SnTaNbO6 (tin tantalum niobium oxide) (Cm) was studied in HSE06, where its computed band gap E_g equals 3.1 eV.